Q: What does rev-vdW-DF2//r²SCAN+rVV10 give for the reaction BH* → B* + H* (decomposition of an adsorbed fragment; the group's H moves to a surface Si atom that is two bonds from its site) bridging the two atoms of one dimer (Si and Si) on Si(001) 2×1 surface without co-adsorbates (2.36 nm² supercell) (remark: not checked against measurements)?
A: The reaction energy ΔE is 0.66 eV.

Q: What does r²SCAN+rVV10 give for anatase TiO2 with 2 Sc for Ti and 2 Ta for Ti in 8 formula units (lowest arrangement found, stress-free, space group P-1) (remark: not checked against measurements)?
A: The effective coordination number of Sc is 5.9, the maximum Sc displacement from the ideal position is 0.07 Å, the average Ta bond length is 1.969 Å, the smallest nearest-neighbor distance around Ta is 1.907 Å, the effective coordination number of Ta is 5.8 and the maximum Ta displacement from the ideal position is 0.09 Å.

Q: What does LAK on r²SCAN geometries give for an In atom (bonded to 6 O at 2.07 to 2.30 Å) in melt-quenched amorphous InGaZnO₄ (quench rate 3 K/ps) (pristine structure from quench run 7) (remark: such values missed their lab check, which had only other elements; a learned potential made the glass)?
A: The C_Q (e²qQ/h) of ¹¹⁵In is -152 MHz.

Q: What does a collision-limit estimate on ωB97M(2)//PBE0-D3(BJ) with Lindemann falloff give for the gas-phase reaction cyclo[CH(SiI3)CHCHCHCH] → cyclo[CH(SiI2)CHCHCHCH] + I (remark: not checked against measurements)?
A: The log10 of the upper-bound first-order rate constant (s⁻¹) at 300 °C under 100 Pa of N₂ is -9.6.

Q: What does scalar-relativistic MP2 give for the isolated neutral Na–Ru diatomic system (lowest-energy electronic solution found, head-on encounter, energy as ECM) (remark: not checked against measurements)?
A: The r_min at 1 eV is 1.954 Å, the r_min at 3 eV is 1.770 Å, the r_min at 10 eV is 1.484 Å, the r_min at 30 eV is 1.230 Å, the r_min at 100 eV is 0.955 Å and the r_min at 300 eV is 0.708 Å.

Q: What does HSE06 give for Mg on Hf's site in monoclinic HfO2 [P21/c] (net spin 1 μB at charge -1 and 0 μB at charge -2) (remark: one charge is never the lowest (negative U); from an extrapolated curve; such values missed their lab check)?
A: The Franck–Condon energy EFC in final charge state -1, from the ground-state geometry of initial charge state -2 is 1.07 eV and the S (q = -1, from the q = -2 geometry) is 31.

Q: What does transition-state theory on rev-vdW-DF2//r²SCAN+rVV10 give for the reaction GeH4(g) → GeH3* + H* (dissociative adsorption; GeH3 goes to the Al rest atom and H to the Al adatom) at an adatom and the nearest rest atom (bare Al and bare Al) on clean (2×2)-reconstructed AlN(0001) with aluminum adatoms (1.00 nm² supercell) (remark: r2SCAN+rVV10 missed its lab check on barriers; one fragment hasn't reached its own site)?
A: The log10 of the rate in s⁻¹ per unoccupied site for gas-phase reactant at 1 Torr crossing the barrier at 1100 °C is 3.9, the log10 of the rate in s⁻¹ per unoccupied site for gas-phase reactant at 1 Torr crossing the barrier at 1350 °C is 3.8, the log10 of the rate in s⁻¹ per unoccupied site for gas-phase reactant at 1 Torr crossing the barrier at 1600 °C is 3.8, the log k (base 10, s⁻¹) referenced to the adsorbed state, T = 1100 °C is 11.6 and the log k (base 10, s⁻¹) referenced to the adsorbed state, T = 1350 °C is 11.7.

Task: estimate the r²SCAN-D4//ωB97X-D3(BJ) result for the gas-phase ion-pair formation e⁻ + Si(OH)(OEt) → Si(OH)⁺ + OEt⁻ + e⁻ (remark: not checked against measurements).
Answer: thermochemical reaction threshold ΔE(0 K) 9.85 eV

Task: estimate the LAK ΔSCF on r²SCAN geometries result for an O atom (neighbours In at 2.08 Å (which has 5 O), In at 2.09 Å (6 O), In at 2.21 Å (5 O); 3.62 Å from the defect) at an O vacancy holding one H (charge +1; as H on metal; the missing O was bonded to 3 In; nearest metals In at 2.1 Å, In at 2.3 Å, In at 3.1 Å, In at 3.7 Å and In at 3.9 Å) in amorphous In2O3 (remark: not checked against measurements; a learned potential made the glass; includes a lasting rearrangement of the glass; without the cell's charged background, about 0.2 eV higher per unit of positive charge).
Answer: EB(O 1s) − ⟨EB(O 1s, defect-free film)⟩ -0.25 eV

Task: estimate the optB88-vdW//rev-vdW-DF2 result for the surface reaction IrF_ad → Ir_ad + F_ad on B/Ir(211) (B precoverage 16.4 atoms nm⁻²) (supercell area of 1.09 nm²) (remark: the same calculation in rev-vdW-DF2 missed its lab check on clean surfaces' barriers; the saddle has no imaginary mode on a rigid slab; the surface itself rearranges).
Answer: energy barrier for the surface reaction from the adsorbed initial state 0.40 eV and transition-state destabilization relative to the clean surface, both energies referenced to the gas (positive = less stable) -0.95 eV

Q: What does r²SCAN+rVV10 give for free-standing pristine monolayer h-BN (in a periodic sheet of 72 atoms)?
A: The theoretical gap between the filled and empty levels at Γ is 5.18 eV.

Task: estimate the HSE06+D3(BJ)//r²SCAN+rVV10 result for a single Ag atom adsorbed on the pristine β-Si₃N₄(0001) surface (unreacted with the surface) (remark: the same calculation in r2SCAN+rVV10 missed its lab check; the surface is metastable, as it has a lower form).
Answer: Eb = E_slab + E_atom − E_slab+atom 2.29 eV

Task: estimate the ωB97X-D3(BJ) result for gaseous Ir(hfac)(cod)⁺ (doublet, cation of: (1,5-cyclooctadiene)(hexafluoroacetylacetonato)iridium).
Answer: Ir Hirshfeld charge 0.48 e, Hirshfeld charge on the hexafluoroacetylacetonato ligand -0.03 e, Hirshfeld charge on the 1,5-cyclooctadiene ligand 0.54 e, Hirshfeld spin population on the Ir atom 0.93, Hirshfeld spin population on the hexafluoroacetylacetonato ligand 0.03 and Hirshfeld spin population on the 1,5-cyclooctadiene ligand 0.04

Q: What does PBE0-D3(BJ)//ωB97X-D3(BJ) give for the gas-phase ion-pair formation e⁻ + WClBr3 → WBr3⁺ + Cl⁻ + e⁻ (remark: not checked against measurements; a ground state's spin is unsure)?
A: The thermochemical reaction threshold ΔE(0 K) is 8.34 eV.

Q: What does PBEsol (partly with r²SCAN force constants) + T-matrix and Boltzmann transport give for interstitial Ta in cubic BAs [F-43m] (charge +1, no free-carrier scattering, 1e20 defects/cm³, 300 K, relaxation-time approximation) (remark: the same calculation in r2SCAN missed its lab check on dopants that give free carriers; from a small supercell, whose images affect the defect strongly)?
A: The 50% accumulation frequency of the lattice thermal conductivity is 1.1 THz and the phonon mean free path (MFP) at which cumulative κ reaches 50% of the total is 1500 nm.

Task: estimate the ωB97X-D3(BJ) result for gaseous MoCl3I⁻ (quartet, anion of: trichloroiodomolybdenum).
Answer: shortest Mo–Cl bond length (central atom to ligand) 2.295 Å, maximum Mo–Cl distance (central atom to ligand) 2.360 Å, Mo–I distance 2.691 Å, smallest Cl–Mo–Cl bond angle 100 degrees, max. bond angle Cl-Mo-Cl 115 degrees and Cl-Mo-I bond angle (min.) 99 degrees

Q: What does HSE06 give for a Ta interstitial defect in rhombohedral aluminum fluoride (remark: a lower state may be missing; spin-orbit coupling matters here, and is left out; less sure for a partly filled d or f shell; an unsure finite-size correction; the host's gap may be too narrow; this method missed its lab check)?
A: The (5+/4+) transition level above the valence band is 2.62 eV and the (5+/4+) transition level below the conduction band is 7.91 eV.

Q: What does r²SCAN on HSE06 geometries give for a Zr vacancy in monoclinic ordered Hf₀.₅Zr₀.₅O₂ [No. 7] (polar orthorhombic phase, Hf and Zr in alternate (001) planes, charge -3, spin 1/2, about C1 symmetry, nucleus: O with 1 Hf at 2.12 Å, 1 Zr at 2.13 Å and 1 O at 2.20 Å, with the most spin) (remark: this charge is never the stable one; in a test radical the isotropic part was over 25% off the all-electron value)?
A: The isotropic part of the ¹⁷O hyperfine tensor is -92.3 MHz and the anisotropic ¹⁷O hyperfine coupling constant b (A∥ = a + 2b) is -118 MHz.

Q: What does ωB97M(2)//PBE0-D3(BJ) give for the gas-phase reaction RuCpEt(CO)2 + HF → RuEtF(CO)2 + CpH (remark: not checked against measurements; the saddle lies below the separated products; the barrier from the reactants' complex may be much higher)?
A: The Δ‡H (one step, 298 K, from separated reactants) is 121.1 kJ mol⁻¹.

Task: estimate the PBE0-D3(BJ) result for gaseous CH3CH(CH3)NCH2.
Answer: molecular dipole 1.43 D, HOMO level -7.32 eV, theoretical ε_LUMO − ε_HOMO 6.92 eV, vibrational energy at 0 K 328.1 kJ mol⁻¹ and molar entropy in the standard state at 298 K 320 J/(mol K)

Q: What does ωB97X-D3(BJ) give for gaseous Si(O)HBr⁻ (doublet, anion of: bromohydridooxosilicon)?
A: The zero-point vibrational energy (ZPVE) is 0.312 eV.

Q: What does r²SCAN+rVV10 give for wurtzite Al₀.₆₇Sc₀.₃₃N with 8.33% Y on the cation sublattice (ε = +2% (biaxial), (0001) film, Al₂₈Sc₁₆Y₄N₄₈ SQS supercell, collective wurtzite-to-wurtzite inversion via the layered-hexagonal geometry) (remark: this method missed its lab check; real films switch at far lower fields)?
A: The Ec,int from the path's maximum slope, forward direction is 13.9 MV/cm and the Ec (intrinsic, max. path slope, backward) is 14.1 MV/cm.

Task: estimate the rev-vdW-DF2//r²SCAN+rVV10 result for the reaction MoOCl4 → MoOCl3* + Cl* at a full inhibitor layer of butanal (bound by butanal → C4H7O* + ½ H2; 5.9 per nm²) on bare Mo(110) slab (surface cell area 1.54 nm²) (remark: not checked against measurements; an unconfirmed saddle; the adsorbed precursor is ionized, so this holds only at about one per cell; the inhibitors move aside, over an unknown barrier).
Answer: transition-state energy relative to the adsorbed state 2.09 eV

Task: estimate the r²SCAN+rVV10 result for monoclinic (P21/c) ZrO2 with Ta on 3.12% of the cation sites and N on 1.56% of the anion sites (stress-free, one quasi-random Zr31TaO63N cell) (remark: not checked against measurements).
Answer: pseudocubic short-axis length 5.125 Å, second-longest pseudocubic lattice parameter 5.222 Å and longest cell edge in the pseudocubic setting 5.294 Å

Q: What does rev-vdW-DF2 give for Ni(acac)2 adsorbed on Al/Ni-terminated NiAl(110) precovered with 7.3 CH3 per nm² (1.64 nm² cell, acac: acetylacetonate) (remark: this method missed its lab check on clean surfaces)?
A: The adsorbate binding energy (negative = attractive) is -0.89 eV.

Task: estimate the ωB97M-V//ωB97X-D3(BJ) result for the gas-phase dissociation C5Me5⁺ → C10H14⁺ (SMILES C=C1C(C)=C(C)C(C)=C1C) + H (parent molecule: pentamethylcyclopentadienyl radical) (remark: not checked against measurements).
Answer: 0 K dissociation energy 2.43 eV

Q: What does harmonic transition-state theory on optB88-vdW//rev-vdW-DF2 give for surface decomposition of CH₂CH* to CH₂C* + H* on the Si termination of tetragonal-phase WSi₂(112) (remark: the same calculation in rev-vdW-DF2 missed its lab check on barriers; the surface itself rearranges; the barrier may be too low, as DFT didn't follow the whole path)?
A: The 300 °C reverse rate constant per site at unit coverages, log10(k/s⁻¹) is 3.1.

Task: estimate the r²SCAN+rVV10 result for a substrate-free film with 12 layers of cations cut parallel to (010) from a theta-phase Al₂O₃ crystal (C2/m) (indices in the a, b, c = 11.8, 2.9, 5.6 Å setting, adsorbate-free) (remark: not checked against measurements).
Answer: average M–O_2c bond length at the higher-vacuum-level surface 1.70 Å, average Bader charge of O bonded to 2 cations at the surface with the higher vacuum level -1.63 e, average M–O_3c bond length at the higher-vacuum-level surface 1.84 Å and average Bader charge of O bonded to 3 cations at the surface with the higher vacuum level -1.66 e

Q: What does ωB97M-V//ωB97X-D3(BJ) give for the gas-phase dissociation GaMe2(NHMe)⁺ → GaMe2⁺ + NHMe (remark: not checked against measurements)?
A: The 0 K dissociation energy is 1.67 eV.

Task: estimate the transition-state theory on r²SCAN+rVV10 result for the reaction H2(g) + Cl* → H* + HCl(g) (exchange with a surface group; the two bonds swap partners) at a surface Sn atom next to Ge on Cl-covered Ge(001)-2×1 (2.56 nm² cell) (remark: not checked against measurements).
Answer: log10 of the rate in s⁻¹ per unoccupied site for gas-phase reactant at 1 Torr crossing the barrier at 300 °C -10.0, log10 of the rate in s⁻¹ per unoccupied site for gas-phase reactant at 1 Torr crossing the barrier at 400 °C -7.9 and log10 of the rate in s⁻¹ per unoccupied site for gas-phase reactant at 1 Torr crossing the barrier at 500 °C -6.3

Q: What does DD-PBE0 + transition-state theory with r²SCAN prefactors give for interstitial H in amorphous In-Zn-O with an In/Zn atomic ratio of 1/5 (remark: a learned potential made the glass; the activation energy is too high, to judge by measurements)?
A: The σ(Ea) of the defect diffusivity across samples, q = +1, T = 100–400 °C is 0.16 eV.

Q: What does B2GP-PLYP-D3(BJ)//ωB97X-D3(BJ) give for gaseous Nb(NEt2) (name: (diethylamido)niobium) (remark: not checked against measurements)?
A: The vertical ionization potential is 5.96 eV and the adiabatic ionisation energy to the rearranged cation is 5.58 eV.